Simulation summary

Calculations on WTeSe on Bi2Se3 with HSE06 with a spin-orbit shift (remark: unreliable, as it has next to no gap) yield a theoretical Eg(Bi₂Se₃) of 0.792 eV and a theoretical Eg(WTeSe) of 1.493 eV.